Relaxed structures from a DFT study of As on O's site at the perfect basal screw dislocation in ZnO (P63mc)

They can include metastable forms and reference structures, such as a clean host or a free molecule. Learned potentials proposed many of the starting structures, and made any amorphous part.

The defect in the perfect supercell (AsO287Zn288, charge +2, net moment 1 μB), relaxed in r2SCAN:
576
Lattice="16.8108 -15.6338 0 16.8108 15.6338 0 0 0 12.941" pbc="T T T"
O 13.092 -8.461 0.002
Zn 9.384 -7.838 0.016
O 9.355 -5.857 0.012
O 14.954 -5.851 0
O 26.139 -5.833 -0.001
Zn 7.508 -5.226 0.032
Zn 13.09 -5.23 0.004
O 13.073 -3.252 0.004
O 7.445 -3.248 0.006
O 18.678 -3.223 0.001
O 24.274 -3.222 -0.001
Zn 9.349 -2.623 0.017
Zn 14.942 -2.618 0.002
Zn 26.142 -2.604 -0.001
O 14.946 -0.639 0.002
O 20.548 -0.608 0.001
Zn 7.519 0.026 0.007
Zn 13.079 -0.022 0.002
Zn 18.682 0.012 0.003
Zn 24.283 0.012 -0.001
O 13.059 1.956 0
O 18.684 1.999 0.005
O 24.287 1.999 0
Zn 9.357 2.61 0
Zn 14.927 2.578 0.003
Zn 20.546 2.637 0.005
Zn 26.169 2.586 0
O 14.916 4.557 0.005
O 20.544 4.644 0.008
O 26.176 4.568 0.003
Zn 7.476 5.24 0.007
Zn 13.049 5.192 0.002
Zn 18.651 5.197 0.011
Zn 24.314 5.165 0.016
O 13.043 7.169 0.001
O 18.646 7.213 0.017
O 24.321 7.153 0.023
Zn 14.906 7.785 0.008
O 14.927 9.765 0.008
Zn 18.448 10.216 0.013
Zn 13.05 10.404 0.002
O 18.54 12.218 0.005
Zn 20.5 7.739 0.087
O 20.515 9.938 0.069
Zn 20.433 12.059 0.212
O 15.896 -13.685 1.596
Zn 17.76 -13.055 1.587
O 12.165 -11.069 1.615
O 17.766 -11.086 1.594
Zn 15.899 -10.438 1.607
Zn 21.477 -10.418 1.595
O 10.297 -8.466 1.631
O 15.893 -8.463 1.613
O 21.474 -8.45 1.604
Zn 12.169 -7.838 1.624
Zn 17.755 -7.818 1.608
Zn 23.336 -7.801 1.614
O 6.619 -5.913 1.648
O 12.158 -5.86 1.623
O 17.752 -5.843 1.613
O 23.34 -5.829 1.614
Zn 10.299 -5.239 1.635
Zn 15.886 -5.218 1.617
Zn 21.475 -5.193 1.613
Zn 27.069 -5.212 1.617
O 10.269 -3.26 1.627
O 15.878 -3.24 1.619
O 21.476 -3.217 1.616
O 27.075 -3.235 1.616
Zn 12.147 -2.63 1.624
Zn 17.743 -2.601 1.616
Zn 23.343 -2.591 1.615
Zn 28.942 -2.621 1.618
O 0.92 -0.67 1.569
O 12.15 -0.653 1.618
O 17.748 -0.62 1.617
O 23.347 -0.609 1.615
O 28.953 -0.644 1.614
Zn 10.291 -0.021 1.619
Zn 15.877 -0.013 1.62
Zn 21.48 0.016 1.617
Zn 27.086 -0.013 1.617
Zn 32.655 -0.021 1.607
O 4.692 1.902 1.583
O 10.264 1.956 1.616
O 15.869 1.969 1.621
O 21.479 2.004 1.617
O 27.099 1.966 1.618
Zn 6.555 2.614 1.615
Zn 12.135 2.587 1.62
Zn 17.733 2.593 1.623
Zn 23.355 2.6 1.625
Zn 28.968 2.588 1.613
O 6.532 4.576 1.608
O 12.123 4.563 1.62
O 17.727 4.582 1.625
O 23.354 4.591 1.633
Zn 10.263 5.21 1.617
Zn 15.841 5.168 1.626
Zn 21.491 5.198 1.646
Zn 27.111 5.187 1.624
O 15.828 7.149 1.628
O 10.252 7.183 1.615
Zn 23.408 7.736 1.649
Zn 12.118 7.804 1.621
O 12.125 9.781 1.62
Zn 15.814 10.393 1.645
O 15.848 12.368 1.622
Zn 17.705 12.986 1.636
Zn 6.569 -2.647 1.665
O 6.717 -0.68 1.666
Zn 4.888 -0.045 1.717
O 21.491 7.216 1.658
Zn 17.684 7.733 1.678
O 17.683 9.716 1.696
O 4.74 -3.416 1.753
Zn 21.591 10.212 1.829
O 18.7 -13.696 3.198
Zn 14.961 -13.047 3.219
O 14.968 -11.073 3.222
O 20.557 -11.08 3.209
Zn 13.101 -10.444 3.233
Zn 18.689 -10.434 3.212
O 13.097 -8.466 3.239
O 18.685 -8.462 3.223
O 24.266 -8.445 3.227
Zn 14.963 -7.832 3.23
Zn 20.544 -7.808 3.22
O 14.957 -5.855 3.234
O 20.546 -5.835 3.227
O 26.136 -5.84 3.233
Zn 13.091 -5.233 3.243
Zn 18.68 -5.205 3.229
Zn 24.272 -5.2 3.23
O 13.076 -3.255 3.241
O 29.874 -3.252 3.237
O 18.677 -3.228 3.233
O 24.275 -3.223 3.232
Zn 14.945 -2.621 3.237
Zn 20.542 -2.593 3.232
Zn 26.144 -2.607 3.235
O 3.774 -0.674 3.198
O 31.755 -0.655 3.224
O 14.947 -0.643 3.236
O 20.548 -0.612 3.232
O 26.151 -0.629 3.234
Zn 1.89 -0.032 3.179
Zn 13.081 -0.023 3.236
Zn 18.678 0 3.236
Zn 24.285 -0.002 3.235
Zn 29.884 -0.017 3.231
O 7.475 1.966 3.231
O 13.063 1.956 3.236
O 18.676 1.985 3.24
O 24.291 1.981 3.238
O 29.907 1.959 3.227
Zn 3.748 2.586 3.199
Zn 9.349 2.604 3.235
Zn 14.93 2.58 3.242
Zn 20.545 2.596 3.244
Zn 26.167 2.585 3.236
O 9.327 4.575 3.231
O 14.921 4.559 3.248
O 26.173 4.566 3.24
Zn 7.465 5.217 3.227
Zn 13.053 5.191 3.238
O 13.045 7.168 3.239
Zn 9.322 7.819 3.232
Zn 13.043 10.405 3.244
O 18.693 12.364 3.224
Zn 14.923 13.004 3.248
Zn 9.374 -7.852 3.254
O 9.375 -5.872 3.256
Zn 7.526 -5.25 3.289
O 7.497 -3.277 3.276
Zn 3.747 -2.65 3.29
Zn 9.367 -2.632 3.259
O 9.405 -0.66 3.258
Zn 7.571 0 3.298
O 20.547 4.587 3.25
Zn 18.662 5.158 3.257
Zn 24.309 5.172 3.261
O 18.661 7.143 3.266
O 24.312 7.156 3.275
Zn 20.521 7.732 3.311
Zn 14.906 7.786 3.253
O 20.512 9.718 3.333
O 14.91 9.765 3.26
Zn 18.656 10.384 3.27
O 15.9 -13.682 4.834
Zn 17.762 -13.047 4.816
O 12.166 -11.07 4.849
O 17.764 -11.074 4.83
Zn 15.896 -10.438 4.84
Zn 21.478 -10.414 4.823
O 15.893 -8.462 4.848
O 21.473 -8.444 4.837
Zn 17.755 -7.818 4.838
Zn 23.337 -7.803 4.842
O 17.753 -5.843 4.846
O 23.339 -5.83 4.846
Zn 21.474 -5.197 4.844
O 21.473 -3.22 4.849
Zn 23.341 -2.599 4.849
O 0.956 -0.66 4.797
O 28.955 -0.642 4.845
Zn 4.691 -0.014 4.825
Zn 32.702 -0.023 4.831
O 4.678 1.954 4.821
Zn 6.542 2.612 4.843
Zn 28.97 2.586 4.845
O 6.531 4.579 4.842
Zn 10.26 5.207 4.849
O 10.25 7.181 4.849
O 10.299 -8.468 4.871
Zn 12.169 -7.841 4.857
O 6.54 -5.865 4.88
O 12.161 -5.863 4.862
Zn 10.302 -5.24 4.878
Zn 15.886 -5.221 4.852
Zn 27.065 -5.214 4.851
O 4.683 -3.267 4.907
O 10.284 -3.263 4.879
O 15.877 -3.244 4.855
O 27.076 -3.238 4.851
Zn 6.555 -2.634 4.88
Zn 12.155 -2.63 4.864
Zn 17.743 -2.609 4.851
Zn 28.942 -2.619 4.855
O 6.552 -0.656 4.854
O 12.167 -0.654 4.863
O 17.749 -0.63 4.852
O 23.347 -0.62 4.851
Zn 10.317 -0.012 4.873
Zn 15.879 -0.019 4.854
Zn 21.479 -0.002 4.854
Zn 27.088 -0.011 4.851
O 10.269 1.962 4.853
O 15.868 1.961 4.857
O 21.482 1.982 4.859
O 27.1 1.968 4.854
Zn 12.14 2.591 4.854
Zn 17.733 2.581 4.863
Zn 23.356 2.586 4.861
O 12.122 4.566 4.855
O 17.727 4.563 4.872
O 23.358 4.568 4.87
Zn 15.857 5.184 4.861
Zn 21.491 5.172 4.88
Zn 27.112 5.186 4.86
O 15.858 7.165 4.861
O 21.498 7.157 4.897
Zn 12.115 7.803 4.856
Zn 17.719 7.785 4.878
Zn 23.365 7.784 4.878
O 12.118 9.779 4.859
O 17.727 9.766 4.881
Zn 15.855 10.396 4.864
Zn 21.487 10.389 4.921
O 15.886 12.375 4.851
Zn 17.748 12.999 4.855
O 18.693 -13.676 6.442
Zn 14.959 -13.047 6.448
O 20.551 -11.046 6.446
Zn 18.681 -10.417 6.448
O 3.73 -0.664 6.41
O 31.765 -0.653 6.441
Zn 1.86 -0.015 6.424
Zn 3.735 2.624 6.42
O 14.965 -11.072 6.457
Zn 13.098 -10.442 6.466
O 13.098 -8.464 6.475
O 18.682 -8.446 6.459
O 24.266 -8.436 6.46
Zn 9.363 -7.842 6.48
Zn 14.963 -7.829 6.464
Zn 20.544 -7.8 6.452
O 9.341 -5.86 6.487
O 14.957 -5.853 6.472
O 20.546 -5.826 6.463
O 26.132 -5.837 6.467
Zn 7.483 -5.235 6.498
Zn 13.092 -5.233 6.48
Zn 18.679 -5.204 6.465
Zn 24.268 -5.199 6.464
O 7.468 -3.253 6.514
O 13.078 -3.256 6.484
O 18.676 -3.226 6.471
O 24.271 -3.222 6.468
O 29.887 -3.249 6.467
Zn 3.737 -2.636 6.511
Zn 9.348 -2.628 6.484
Zn 14.947 -2.624 6.475
Zn 20.544 -2.6 6.471
Zn 26.14 -2.608 6.467
O 9.351 -0.65 6.473
O 14.958 -0.646 6.475
O 20.55 -0.619 6.475
O 26.146 -0.631 6.462
Zn 7.501 -0.001 6.453
Zn 13.099 -0.018 6.475
Zn 18.678 -0.013 6.474
Zn 24.281 -0.008 6.47
Zn 29.894 -0.018 6.458
O 7.471 1.969 6.458
O 13.068 1.959 6.471
O 18.675 1.968 6.477
O 24.292 1.973 6.477
O 29.905 1.959 6.463
Zn 9.342 2.605 6.465
Zn 14.935 2.586 6.474
Zn 20.541 2.585 6.479
Zn 26.162 2.592 6.469
O 9.325 4.577 6.466
O 14.923 4.564 6.476
O 20.537 4.57 6.488
O 26.167 4.572 6.476
Zn 7.467 5.228 6.452
Zn 13.057 5.194 6.47
Zn 18.668 5.188 6.48
Zn 24.303 5.193 6.481
O 13.052 7.171 6.47
O 18.678 7.173 6.486
O 24.3 7.176 6.494
Zn 9.323 7.823 6.465
Zn 14.914 7.793 6.474
Zn 20.541 7.794 6.491
O 14.923 9.771 6.476
O 20.539 9.779 6.528
Zn 13.054 10.407 6.47
Zn 18.663 10.396 6.486
O 18.685 12.376 6.48
Zn 14.94 13.005 6.467
Zn 4.698 0.045 7.933
Zn 17.742 -13.027 8.047
O 0.939 -0.651 8.043
O 4.679 2.003 8.05
O 15.889 -13.678 8.072
O 12.161 -11.064 8.084
O 17.757 -11.057 8.068
Zn 15.887 -10.427 8.074
Zn 21.482 -10.385 8.054
O 10.294 -8.459 8.098
O 15.89 -8.454 8.084
O 21.475 -8.419 8.073
Zn 12.166 -7.837 8.089
Zn 17.752 -7.808 8.075
Zn 23.342 -7.791 8.076
O 12.148 -5.858 8.095
O 6.529 -5.842 8.123
O 17.753 -5.834 8.085
O 23.341 -5.819 8.085
Zn 10.288 -5.237 8.1
Zn 15.885 -5.217 8.09
Zn 21.473 -5.197 8.085
Zn 27.064 -5.211 8.083
O 10.261 -3.258 8.11
O 15.879 -3.24 8.095
O 21.474 -3.219 8.09
O 27.073 -3.235 8.084
Zn 6.539 -2.599 8.11
Zn 12.141 -2.632 8.097
Zn 17.745 -2.607 8.092
Zn 23.341 -2.597 8.089
Zn 28.939 -2.618 8.078
O 12.162 -0.655 8.086
O 6.545 -0.622 8.075
O 17.751 -0.626 8.097
O 23.347 -0.615 8.092
O 28.939 -0.642 8.061
Zn 10.316 -0.012 8.069
Zn 15.881 -0.017 8.094
Zn 21.48 0.006 8.094
Zn 27.075 -0.008 8.078
Zn 32.682 -0.02 8.062
O 10.269 1.961 8.08
O 15.869 1.963 8.092
O 21.481 1.991 8.103
O 27.095 1.971 8.087
Zn 6.548 2.645 8.061
Zn 12.14 2.593 8.085
Zn 17.734 2.582 8.089
Zn 23.356 2.591 8.09
Zn 28.963 2.592 8.075
O 6.534 4.607 8.075
O 12.122 4.567 8.086
O 17.727 4.565 8.091
O 23.357 4.575 8.094
Zn 10.262 5.214 8.078
Zn 15.855 5.185 8.09
Zn 21.493 5.18 8.089
Zn 27.107 5.194 8.091
O 10.251 7.187 8.082
O 15.855 7.166 8.091
O 21.498 7.17 8.099
Zn 12.117 7.805 8.084
Zn 17.71 7.793 8.083
Zn 23.363 7.806 8.097
O 12.117 9.781 8.082
O 17.727 9.774 8.099
Zn 15.85 10.397 8.088
Zn 21.483 10.423 8.12
O 15.88 12.375 8.089
Zn 17.732 13.011 8.087
O 4.659 -3.226 8.185
O 31.706 -0.655 9.645
O 3.748 -0.547 9.574
Zn 7.595 0.045 9.606
Zn 3.701 2.691 9.62
O 18.684 -13.647 9.679
Zn 14.947 -13.034 9.681
O 14.962 -11.062 9.694
O 20.543 -10.997 9.677
Zn 13.093 -10.437 9.701
Zn 18.664 -10.398 9.687
O 13.093 -8.46 9.708
O 18.677 -8.432 9.698
O 24.27 -8.419 9.695
Zn 9.37 -7.83 9.708
Zn 14.96 -7.826 9.702
Zn 20.546 -7.804 9.698
O 9.333 -5.846 9.721
O 14.953 -5.849 9.707
O 20.547 -5.829 9.704
O 26.139 -5.831 9.705
Zn 7.483 -5.21 9.721
Zn 13.088 -5.229 9.711
Zn 18.681 -5.203 9.705
Zn 24.272 -5.199 9.705
O 13.072 -3.252 9.714
O 29.866 -3.253 9.698
O 18.679 -3.226 9.71
O 24.274 -3.221 9.707
Zn 9.333 -2.635 9.721
Zn 14.942 -2.619 9.71
Zn 20.544 -2.591 9.708
Zn 26.142 -2.604 9.702
Zn 3.677 -2.508 9.706
O 9.391 -0.66 9.689
O 14.947 -0.64 9.71
O 20.549 -0.61 9.714
O 26.147 -0.625 9.701
Zn 1.836 0.025 9.656
Zn 13.083 -0.02 9.709
Zn 18.682 0.009 9.711
Zn 24.282 0.007 9.709
Zn 29.847 -0.008 9.68
O 7.477 2.003 9.68
O 13.062 1.958 9.706
O 18.682 1.996 9.714
O 24.288 1.992 9.717
O 29.894 1.967 9.697
Zn 9.363 2.624 9.694
Zn 14.93 2.582 9.706
Zn 20.549 2.621 9.716
Zn 26.165 2.592 9.705
O 9.331 4.59 9.7
O 14.92 4.562 9.704
O 20.552 4.621 9.732
O 26.168 4.574 9.71
Zn 7.474 5.249 9.684
Zn 13.051 5.192 9.704
Zn 18.656 5.163 9.705
Zn 24.306 5.184 9.7
O 13.043 7.168 9.703
O 18.651 7.151 9.7
O 24.305 7.174 9.705
Zn 20.496 7.736 9.656
Zn 9.329 7.829 9.701
Zn 14.905 7.785 9.701
O 14.906 9.763 9.692
O 20.514 9.766 9.72
Zn 13.039 10.405 9.699
Zn 18.643 10.408 9.705
O 18.696 12.387 9.726
Zn 14.915 13.006 9.692
O 7.413 -3.226 9.77
Zn 4.947 0.271 10.848
O 0.797 -0.678 11.177
O 6.647 -0.548 11.248
O 4.707 2.107 11.244
O 15.879 -13.669 11.306
Zn 17.738 -13.025 11.294
O 12.162 -11.062 11.32
O 17.759 -11.062 11.31
Zn 15.886 -10.429 11.314
Zn 21.476 -10.411 11.314
O 10.289 -8.456 11.328
O 15.89 -8.456 11.321
O 21.474 -8.44 11.318
Zn 12.165 -7.836 11.325
Zn 17.751 -7.809 11.321
Zn 23.339 -7.803 11.319
O 12.151 -5.857 11.328
O 17.751 -5.836 11.323
O 23.341 -5.828 11.322
Zn 10.294 -5.233 11.334
Zn 15.884 -5.214 11.324
Zn 21.476 -5.194 11.32
Zn 27.069 -5.208 11.322
O 10.26 -3.255 11.336
O 15.879 -3.237 11.327
O 21.477 -3.217 11.325
O 27.073 -3.232 11.322
Zn 12.14 -2.628 11.329
Zn 17.744 -2.598 11.325
Zn 23.343 -2.59 11.323
Zn 28.94 -2.618 11.319
O 12.15 -0.651 11.324
O 17.749 -0.617 11.328
O 23.346 -0.609 11.326
O 28.949 -0.64 11.313
Zn 10.297 -0.012 11.322
Zn 15.878 -0.012 11.327
Zn 21.481 0.022 11.328
Zn 27.081 -0.01 11.32
Zn 32.573 -0.003 11.266
O 10.261 1.963 11.316
O 15.87 1.971 11.326
O 21.482 2.009 11.335
O 27.098 1.969 11.321
Zn 12.136 2.59 11.323
Zn 17.733 2.596 11.33
Zn 23.35 2.624 11.326
Zn 28.965 2.594 11.317
Zn 6.616 2.693 11.314
O 6.549 4.638 11.315
O 12.121 4.566 11.323
O 17.726 4.586 11.337
O 23.339 4.623 11.33
Zn 10.261 5.216 11.321
Zn 15.839 5.171 11.327
Zn 27.108 5.196 11.325
Zn 21.484 5.256 11.336
O 10.251 7.188 11.32
O 15.83 7.153 11.327
Zn 17.688 7.736 11.3
Zn 23.441 7.737 11.341
Zn 12.118 7.805 11.322
O 17.683 9.72 11.274
O 12.125 9.782 11.324
Zn 21.487 9.839 11.339
Zn 15.807 10.388 11.308
O 15.842 12.36 11.313
Zn 17.697 12.989 11.32
O 6.564 -5.867 11.356
Zn 6.582 -2.508 11.377
O 21.473 7.327 11.361
O 4.484 -2.535 11.652
As 3.884 -1.011 12.65
Zn 1.634 -0.046 12.804
O 18.69 -13.737 12.899
Zn 14.949 -13.039 12.93
O 14.963 -11.067 12.932
O 20.552 -11.092 12.925
Zn 13.095 -10.438 12.939
Zn 18.691 -10.424 12.925
O 18.686 -8.455 12.932
O 24.271 -8.428 12.939
Zn 14.96 -7.828 12.939
Zn 20.546 -7.8 12.932
O 20.546 -5.828 12.937
Zn 18.68 -5.199 12.939
Zn 24.272 -5.199 12.938
O 29.871 -3.253 12.938
Zn 20.544 -2.589 12.94
O 9.359 -0.65 12.933
O 31.743 -0.654 12.924
O 26.147 -0.624 12.939
Zn 29.869 -0.016 12.935
O 7.474 1.988 12.93
O 29.898 1.96 12.934
Zn 3.743 2.573 12.918
O 9.331 4.58 12.939
Zn 9.328 7.827 12.939
Zn 14.921 13.001 12.938
